First-principles data

formula; space group; system; theory; remark; result
Ti₆C₃S₂; No. 12; -; HSE; -; density of states within about 0.4 eV of the Fermi level 0.361 states/eV per atom
indium monotelluride; No. 225; arsenic atom occupying an indium lattice site, 12.5% As; PBEsol+SOC; -; density of states within about 0.4 eV of the Fermi level 0.439 states/eV per atom
V3B2; P4/mbm; Cd substituting for V (12-fold site), 1 in 18; GGA-PBEsol; -; density of states within about 0.4 eV of the Fermi level 0.428 states/eV per atom
Ta₃Nb₃S₈; No. 6; -; r²SCAN; -; "density of states within about 0.4 eV of the Fermi level 0.404 states/eV per atom; energy of mixing from Nb3S4 and Ta3S4 in the P63/m structure -4.527 meV/atom"
Nb₅Tl; No. 65; -; optB88-vdW; -; density of states within about 0.4 eV of the Fermi level 0.837 states/eV per atom
TiRuSi; P-62m; -; SG4; doubtful: the average over energy may be far from the value at the Fermi level itself, and can even change the other way; density of states within about 0.4 eV of the Fermi level 0.713 states/eV per atom
HfSnS₃Te; No. 8; neutral sulfur monovacancy (site 6 of 6), 24-atom cell; rev-vdW-DF2; -; density of states within about 0.4 eV of the Fermi level 0.331 states/eV per atom
CrPt₄; No. 87; -; GGA-PBEsol; -; "density of states within about 0.4 eV of the Fermi level 1.274 states/eV per atom; spin polarisation near the Fermi level 14.62 %; shear modulus (Hill average) 115.3 GPa; Young's modulus (Hill average) 301.3 GPa; elastic constant C11 405.6 GPa; elastic constant C12 177.4 GPa"